{"formula": "zinc-blende BeS", "sg": "F-43m", "case": "-0.75% biaxial strain in the (110) plane", "xc": "r²SCAN", "density [g/cm³]": 2.385, "mean distance to the nearest neighbour [Å]": 2.097, "shortest distance from S to its first shell of neighbours [Å]": 2.097, "longest distance from S to its first shell of neighbours [Å]": 2.106, "strain normal to the (110) plane [%]": 0.351, "experimental value": "unstrained BeS (ZnS type, F-43m): density 2.36 g/cm³"}
{"formula": "ZrV2TaN4", "sg": "#10", "xc": "r²SCAN", "density [g/cm³]": 8.603, "mean distance to the nearest neighbour [Å]": 2.155, "lattice constant a [Å]": 5.196, "lattice constant b [Å]": 3.152, "lattice constant c [Å]": 5.404, "β of the conventional cell [°]": 110.3}
{"formula": "Ba2LuPdO6", "sg": "Fm-3m", "xc": "r²SCAN", "density [g/cm³]": 7.641, "mean distance to the nearest neighbour [Å]": 2.188, "lattice constant a [Å]": 8.276, "mean distance from the Lu site to its 6 nearest neighbours [Å]": 2.157}
{"formula": "PbSi4C5", "sg": "#82", "xc": "r²SCAN", "density [g/cm³]": 5.454, "mean distance to the nearest neighbour [Å]": 1.922, "lattice constant a [Å]": 7.136, "lattice constant c [Å]": 4.539, "mean distance from the Pb site to its 4 nearest neighbours [Å]": 2.227}
{"formula": "CdTlAsSe", "sg": "#160", "xc": "r²SCAN", "density [g/cm³]": 6.527, "mean distance to the nearest neighbour [Å]": 2.666, "lattice constant a [Å]": 4.392, "lattice constant c [Å]": 21.50, "mean distance from the Tl site to its 4 nearest neighbours [Å]": 2.697}
{"formula": "PdAuO2", "sg": "#12", "xc": "r²SCAN", "density [g/cm³]": 10.02, "mean distance to the nearest neighbour [Å]": 2.019, "lattice constant a [Å]": 12.45, "lattice constant b [Å]": 3.045, "lattice constant c [Å]": 6.187, "β of the conventional cell [°]": 108.6}
{"formula": "ordered Na0.5Li1.5Se", "sg": "#115", "xc": "r²SCAN", "density [g/cm³]": 2.798, "mean distance to the nearest neighbour [Å]": 2.668, "lattice constant a [Å]": 4.392, "lattice constant c [Å]": 6.206, "mean distance from the Se site to its 8 nearest neighbours [Å]": 2.690}
{"formula": "Hf2CuGe", "sg": "P4/mmm", "xc": "r²SCAN", "density [g/cm³]": 11.86, "mean distance to the nearest neighbour [Å]": 2.850, "lattice constant a [Å]": 4.289, "lattice constant c [Å]": 3.753, "mean distance from the Hf site to its 12 nearest neighbours [Å]": 2.911}
{"formula": "CsKPdGe2", "sg": "P-6m2", "xc": "HSE06", "density [g/cm³]": 3.232, "mean distance to the nearest neighbour [Å]": 2.776, "lattice constant a [Å]": 6.023, "lattice constant c [Å]": 6.927, "mean distance from the Ge site to its first shell of neighbours [Å]": 2.196}
{"formula": "BaF2", "sg": "P63/mmc", "xc": "r²SCAN", "density [g/cm³]": 5.799, "mean distance to the nearest neighbour [Å]": 2.676, "lattice constant a [Å]": 4.400, "lattice constant c [Å]": 5.989, "shortest distance from Ba to another atom [Å]": 2.540, "experimental value": "BaF2 (phase not stated): density 4886 kg/m³ (single crystal, cubic m3m)"}
{"formula": "CuInS2", "sg": "Pmn21", "xc": "r²SCAN", "density [g/cm³]": 4.718, "mean distance to the nearest neighbour [Å]": 2.342, "lattice constant a [Å]": 3.949, "lattice constant b [Å]": 7.855, "lattice constant c [Å]": 5.503, "mean distance from the Cu site to its 4 nearest neighbours [Å]": 2.316, "experimental value": "CuInS2 (roquesite, chalcopyrite type, I-42d): density 4.74 g/cm³ (from X-ray cell)"}
{"formula": "PrScSi", "sg": "#139", "xc": "PBEsol", "density [g/cm³]": 5.155, "mean distance to the nearest neighbour [Å]": 2.924, "lattice constant a [Å]": 4.193, "lattice constant c [Å]": 15.68, "mean distance from the Pr site to its 5 nearest neighbours [Å]": 3.102}